First-principles data

Within r2SCAN+rVV10, B2 S2 Se1 (C2, No. 5) is found to have a calculated VBM–CBM gap of 1.20 eV.